Simulation summary

S in Cmme by HSE06+D3 => computed smallest valence-to-conduction band gap at the same k-point 1.982 eV, hole eff. mass (directional harmonic avg.) 0.810 m_e
GaSF in P3m1, at 0.5 GPa by AK13 => computed smallest valence-to-conduction band gap at the same k-point 4.604 eV
CaAg₂C₂O₆ in P3̄ by DFT-LDA => computed smallest valence-to-conduction band gap at the same k-point 2.831 eV
In₄SiO₈ in C2/m, at 4 GPa by mBJ => computed smallest valence-to-conduction band gap at the same k-point 3.402 eV
indium vanadium oxide In₃VO₇ in R3m by rVV10 => computed smallest valence-to-conduction band gap at the same k-point 2.571 eV
cadmium scandium tin oxide CdSc₂SnO₆ in R3, +1% uniaxial strain along [0001], other dimensions held by r2SCANh => computed smallest valence-to-conduction band gap at the same k-point 4.077 eV, median of the optical transition energies 9.178 eV
lead tin sulfide PbSn₄S₅ in C2/m, on the lattice of PbSn4Se5 by DFT (r2SCAN) => computed smallest valence-to-conduction band gap at the same k-point 0.171 eV
C3H12AlN in R3m by GW (G0W0@HSE06) => computed smallest valence-to-conduction band gap at the same k-point 9.243 eV
Ga₂Al₂NAs₃ in P4̄m2 by DFT (PBEsol) => computed smallest valence-to-conduction band gap at the same k-point 0.353 eV
Lu₄Te₃S₄ in C2/m by DFT-LDA => computed smallest valence-to-conduction band gap at the same k-point 1.350 eV
YLuC₃N₆ in Cm by DD-PBE0 => computed smallest valence-to-conduction band gap at the same k-point 4.302 eV, median of the optical transition energies 8.854 eV
Sr3MoO6 in P21/c, -1% biaxial strain in the (100) plane by DFT (r2SCAN) => computed smallest valence-to-conduction band gap at the same k-point 2.882 eV
CH6N3O4Re in P-1, at 2 GPa by DD-RSH-CAM+SOC => computed smallest valence-to-conduction band gap at the same k-point 6.489 eV, median of the optical transition energies 11.78 eV
CdBe7S5Se3 in P3m1 by hybrid DFT (HSE06) => computed smallest valence-to-conduction band gap at the same k-point 2.965 eV
fluorite CaF₂, +1% uniaxial strain along [111] by hybrid DFT (HSE06) => computed smallest valence-to-conduction band gap at the same k-point 9.582 eV, hole eff. mass (directional harmonic avg.) 1.956 m_e, strain-induced change in total energy 0.360 meV atom⁻¹, longitudinal stress in uniaxial tension (+) or compression (−) 0.834 GPa [experimental value: unstrained CaF2 (fluorite, Fm-3m): smallest direct gap 11.7 eV (single crystal, Γ15-Γ1 interband transition, above exciton peak, reflection spectra)]
lanthanum lutetium tantalum oxide LaLu₂TaO₇ in Cmcm by DFT (r2SCAN) => computed smallest valence-to-conduction band gap at the same k-point 4.145 eV
GeTeS₄ in P2/m by HSE06+D3(BJ) => computed smallest valence-to-conduction band gap at the same k-point 0.826 eV
C₅FeS₅ in C2/c by rev-vdW-DF2 => computed smallest valence-to-conduction band gap at the same k-point 2.079 eV
scheelite-type SrMoO₄, at 12 GPa by DFT (PBEsol) => computed smallest valence-to-conduction band gap at the same k-point 3.697 eV
Cu2GaAlSe4 in Aem2, +3.6% biaxial strain in the (001) plane by hybrid DFT (HSE06) => computed smallest valence-to-conduction band gap at the same k-point 0.851 eV
HfGeO₄ in Cmmm, -3.6% biaxial strain in the (100) plane by r2SCANh => computed smallest valence-to-conduction band gap at the same k-point 3.341 eV, median of the optical transition energies 12.03 eV
AgCuAl2S4 in I-42m, +1.5% biaxial strain in the (001) plane by hybrid DFT (HSE06) => computed smallest valence-to-conduction band gap at the same k-point 2.515 eV, hole eff. mass (directional harmonic avg.) 0.646 m_e, strain-induced change in total energy 2.369 meV atom⁻¹, mean in-plane stress (negative in compression) 1.321 GPa
Ba₂Ca₂Zn₂AsPBi₂ in Cm, at 3 GPa by hybrid DFT (HSE06) => computed smallest valence-to-conduction band gap at the same k-point 0.888 eV
sodium lutetium telluride NaLuTe₂ in R3̄m by r2SCAN0 => computed smallest valence-to-conduction band gap at the same k-point 4.184 eV